Computed values

CoF$_{3}$ (cobalt(III) fluoride) (I4/m, tetragonal) by r2SCAN+U => volumetric mass density 3.73 g/cc; vs measured: CoF3 (phase not stated): density = 3.88 g/cm³ (hexagonal crystals)
Ir$_{5}$Te$_{2}$Zr (I4/mmm, tetragonal) by PBE => volumetric mass density 12.84 g/cc, energy relative to competing phases 48 meV per atom, cohesive energy 6.39 eV/atom, DOS(E$_{F}$) 0.72 per eV per atom
CoFe$_{2}$NPd (P4/mmm, tetragonal) by r2SCAN => volumetric mass density 8.59 g/cc, energy relative to competing phases 28 meV per atom, cohesive energy 4.73 eV/atom, DOS(E$_{F}$) 0.53 per eV per atom
Nd$_{3}$O$_{7}$Sb (Cmcm, orthorhombic) by r2SCANh => volumetric mass density 6.92 g/cc, energy relative to competing phases -70 meV per atom
In$_{2}$Pt$_{3}$ (P6$_{3}$/mmc, hexagonal) by r2SCAN => volumetric mass density 14.35 g/cc, energy relative to competing phases -47 meV per atom, cohesive energy 4.95 eV/atom, DOS(E$_{F}$) 0.14 per eV per atom
CrMnO$_{6}$W (P4$_{2}$nm, tetragonal) by r2SCAN+U => volumetric mass density 6.75 g/cc
ClNZn$_{2}$ (Pna2$_{1}$, orthorhombic) by r2SCAN+rVV10 => volumetric mass density 4.56 g/cc, energy relative to competing phases -100 meV per atom, cohesive energy 3.05 eV/atom
AgCrCs$_{2}$I$_{6}$ (R$\bar{3}$m, rhombohedral) by r2SCAN+rVV10 => volumetric mass density 5.12 g/cc, energy relative to competing phases 14 meV per atom, cohesive energy 2.76 eV/atom
Cu$_{2}$InS$_{3}$ (Cc, monoclinic) by r2SCAN+rVV10 => volumetric mass density 4.79 g/cc, cohesive energy 3.88 eV/atom, DOS(E$_{F}$) 0.474 per eV per atom
F$_{2}$ORu (Pm, monoclinic) by r2SCAN+rVV10 => volumetric mass density 5.32 g/cc, energy relative to competing phases 23 meV per atom, cohesive energy 4.49 eV/atom
C$_{2}$MnO$_{5}$ (Fd$\bar{3}$m, cubic) by r2SCAN+U+rVV10 => volumetric mass density 3.92 g/cc, energy relative to competing phases 224 meV per atom
BaCdO$_{4}$Th (Cmc2$_{1}$, orthorhombic) by r2SCAN => volumetric mass density 7.68 g/cc, energy relative to competing phases 140 meV per atom, cohesive energy 5.75 eV/atom
LaScAl2O6 (C2/c) by PBE => volumetric mass density 4.35 g/cc, energy relative to competing phases -16 meV per atom, cohesive energy 6.68 eV/atom
Mn2CuGa (F-43m) by r2SCAN+rVV10 => volumetric mass density 7.61 g/cc, cohesive energy 3.68 eV/atom, DOS(E$_{F}$) 0.455 per eV per atom
Be$_{3}$Fe (Pm$\bar{3}$m, cubic) by r2SCAN => volumetric mass density 4.03 g/cc, energy relative to competing phases 12 meV per atom, cohesive energy 4.18 eV/atom, DOS(E$_{F}$) 0.19 per eV per atom
BiF$_{4}$Tl (I4$_{1}$/amd, tetragonal) by r2SCAN => volumetric mass density 7.77 g/cc, energy relative to competing phases 69 meV per atom, cohesive energy 3.64 eV/atom
LiNiPd2 (I4/mmm) by r2SCAN => volumetric mass density 8.89 g/cc, energy relative to competing phases 83 meV per atom, cohesive energy 3.78 eV/atom, DOS(E$_{F}$) 0.49 per eV per atom
B$_{2}$Mn$_{3}$Pt (Amm2, orthorhombic) by r2SCAN => volumetric mass density 9.36 g/cc, energy relative to competing phases 583 meV per atom, cohesive energy 4.61 eV/atom, DOS(E$_{F}$) 0.52 per eV per atom
Hg$_{2}$Ni$_{3}$S$_{2}$ (I2$_{1}$3, cubic) by r2SCAN => volumetric mass density 9.17 g/cc, cohesive energy 3.17 eV/atom, DOS(E$_{F}$) 0.399 per eV per atom
Bi$_{2}$S$_{2}$Te (R3m, rhombohedral) by r2SCAN+D4 => volumetric mass density 6.97 g/cc, energy relative to competing phases 21 meV per atom
SrGe$_{2}$ (strontium digermanide) (Imma, orthorhombic) by r2SCAN => volumetric mass density 5.03 g/cc, cohesive energy 3.70 eV/atom, DOS(E$_{F}$) 0.335 per eV per atom
As$_{2}$ClMn$_{2}$Rb$_{3}$ (Cmcm, orthorhombic) by r2SCAN+rVV10 => volumetric mass density 3.84 g/cc, cohesive energy 3.14 eV/atom
Mn$_{2}$O$_{12}$Re$_{2}$Sr$_{3}$ (P2$_{1}$, monoclinic) by r2SCAN+U => volumetric mass density 6.16 g/cc, energy relative to competing phases 7 meV per atom
Yb2Pb (P63/mmc) by r2SCAN => volumetric mass density 10.53 g/cc, energy relative to competing phases -47 meV per atom, cohesive energy 2.93 eV/atom, DOS(E$_{F}$) 0.58 per eV per atom
Co3Ni3N2 (P321) by PBEsol => volumetric mass density 8.49 g/cc, DOS(E$_{F}$) 0.98 per eV per atom
FeH$_{2}$NiO$_{4}$ (P1, triclinic) by r2SCAN+rVV10 => volumetric mass density 4.32 g/cc, energy relative to competing phases 64 meV per atom, cohesive energy 4.48 eV/atom
Ti2TcO6 (Imm2) by r2SCAN+U => volumetric mass density 4.54 g/cc, energy relative to competing phases 61 meV per atom
EuBiO3 (P4/nmm) by r2SCAN+rVV10 => volumetric mass density 8.51 g/cc, cohesive energy 4.96 eV/atom, DOS(E$_{F}$) 0.10 per eV per atom
Br$_{2}$HfS$_{2}$ (C2/m, monoclinic) by r2SCAN+rVV10 => volumetric mass density 5.16 g/cc, energy relative to competing phases 18 meV per atom, cohesive energy 4.48 eV/atom
A-site-ordered perovskite Cu$_{3}$LaMn$_{4}$O$_{12}$ by r2SCAN => volumetric mass density 6.34 g/cc, energy relative to competing phases -4 meV per atom, cohesive energy 5.04 eV/atom, DOS(E$_{F}$) 0.20 per eV per atom
CsF$_{7}$W$_{2}$ (P4/mmm, tetragonal) by r2SCAN+U+rVV10 => volumetric mass density 5.71 g/cc, energy relative to competing phases 86 meV per atom
Cd$_{2}$KSb$_{3}$Zn$_{2}$ (P6$_{3}$/mmc, hexagonal) by r2SCAN+rVV10 => volumetric mass density 5.45 g/cc, energy relative to competing phases 19 meV per atom, cohesive energy 2.13 eV/atom